DFT results

Compound & Space group & System & Functional & Result \\
\hline
TlSeO$_{4}$ & R32, no. 155 & - & r²SCAN & mean Bader charge (Tl) 1.34 e; mean Bader charge (Se) 2.95 e; mean Bader charge (O) -1.07 e \\
Tl$_{2}$WOCl$_{5}$ & I4mm, no. 107 & - & r2SCAN+U+rVV10 & mean electron effective mass 3.30 m_e \\
MgRh$_{6}$SiSb$_{3}$ & P$\bar{6}$m2, no. 187 & - & r²SCAN & elastic constant (C11) 213 GPa; elastic constant (C12) 180 GPa; elastic constant (C13) 134 GPa; elastic constant (C33) 232 GPa; elastic constant (C44) 61.6 GPa \\
Y$_{8}$Si$_{3}$AsTe$_{3}$ & R$\bar{3}$m, no. 166 & - & r2SCAN+rVV10 & plasma frequency 2.21 eV; rms Fermi velocity 4.45 ×10⁵ m/s; resistivity times mean free path 47.3 ×10⁻¹⁶ Ω m²; lowest plasma frequency 1.89 eV; highest plasma frequency 2.35 eV; resistivity times mean free path along best axis 41.9 ×10⁻¹⁶ Ω m² \\
Na$_{4}$PbSi$_{2}$Se$_{6}$ & C2, no. 5 & - & r2SCAN+rVV10 & formation energy -1.0 eV/atom \\
Fe$_{2}$Ni$_{7}$ & P$\bar{6}$2m, no. 189 & - & r²SCAN & colour CIELAB (L*) 85; colour CIELAB (a*) 0.00; colour CIELAB (b*) 1; colour CIELAB (C*) 1 \\
α-TiAu & - & - & r²SCAN & field gradient Vzz (Ti) 2.05 ×10²¹ V/m²; field gradient's asymmetry (Ti) 0.00; quadrupole coupling size (Ti) 12.3 MHz; highest NQR line (Ti) 2.63 MHz \\
BaV$_{2}$F$_{7}$ & P2$_{1}$/c, no. 14 & - & r2SCAN+U & electron density of states mass 17 m_e; effective density of conduction states at 300 K 1.8e+21 per cm³; distance to the next conduction band of its spin 0.00 eV; distance to the conduction bottom of the other spin 2.07 eV; hole mass 17 m_e; hole density of states mass 8.2 m_e \\
BaLaAgSe$_{2}$S & Cmcm, no. 63 & - & r2SCAN+rVV10 & bulk over shear modulus 1.82; longitudinal sound speed 3.86 km/s; transverse sound speed 2.18 km/s; mean sound speed 2.42 km/s; Debye temperature 239 K; minimum lattice thermal conductivity 0.50 W/(m K) \\
MgRhIrSn & F$\bar{4}$3m, no. 216 & 119Sn Mössbauer spectrum & r²SCAN & isomer shift against CaSnO3 or SnO2 (Sn) 1.10 mm/s; quadrupole splitting (Sn) 0.00 mm/s \\
Sr$_{2}$InGeTe$_{5}$ & Cmc2$_{1}$, no. 36 & - & r2SCAN+rVV10 & states at the Fermi level per eV per atom of its element (Te 5p) 0.40 \\
La$_{2}$Pt$_{6}$GeB & I4mm, no. 107 & - & r²SCAN & colour CIELAB (L*) 78; colour CIELAB (a*) 2; colour CIELAB (b*) 2; colour CIELAB (C*) 3 \\
Sc4PtAl3 & P4/mmm & - & r²SCAN & absorption of a small sphere in water (400 to 700 nm) 16 μm²/μm³; absorption of a small sphere in water (700 to 1350 nm) 4.0 μm²/μm³ \\
Ta$_{4}$Nb$_{4}$Pt & I4/mmm, no. 139 & - & r²SCAN & elastic constant (C11) 310 GPa; elastic constant (C12) 162 GPa; elastic constant (C13) 159 GPa; elastic constant (C33) 279 GPa; elastic constant (C44) 67.5 GPa; elastic constant (C66) 78.9 GPa \\
La4Ir3Ge & Pmm2 & - & r²SCAN & nearest neighbours (Ir–Ge) 2.60 Å; nearest neighbours (La–Ir) 2.88 Å \\
Mg$_{2}$Au & P$\bar{6}$2m, no. 189 & - & r²SCAN & nearest neighbours (Mg–Au) 2.70 Å \\
CaZr2Pd3 & P4/mmm & - & r²SCAN & mean Bader basin volume (Ca) 14.8 Å³; mean Bader basin volume (Zr) 14.2 Å³; mean Bader basin volume (Pd) 25.9 Å³ \\
Ce$_{4}$MgTi$_{3}$O$_{12}$ & P$\bar{1}$, no. 2 & - & r2SCAN+U & energy above hull 0.0 meV/atom; density 6.22 g/cm³ \\
Zr$_{2}$Fe$_{12}$P$_{7}$ & P$\bar{6}$, no. 174 & - & r²SCAN & permittivity at 633 nm (ε1) 7.8; permittivity at 633 nm (ε2) 25 \\
LaY$_{2}$Fe$_{9}$ & R$\bar{3}$m, no. 166 & - & r²SCAN & nearest neighbours (Fe–Fe) 2.52 Å; nearest neighbours (Y–Fe) 3.00 Å; nearest neighbours (La–Fe) 3.02 Å \\
Rh4PdBe5 & P4/mmm & - & r²SCAN & nearest neighbours (Rh–Be) 2.34 Å; nearest neighbours (Pd–Be) 2.48 Å \\
V3CP & Cmcm & - & r²SCAN & mean Bader basin volume (V) 9.4 Å³; mean Bader basin volume (C) 10.7 Å³; mean Bader basin volume (P) 17.0 Å³ \\
Fr2NiCrS4 & P-1 & - & r2SCAN+rVV10 & theoretical least direct gap 0.19 eV; theoretical band gap with spin-orbit coupling 0.14 eV \\
SrNi$_{3}$Au$_{2}$ & P6/mmm, no. 191 & - & r²SCAN & interband ε2 (3 eV) 10; interband ε2 (5 eV) 3.9 \\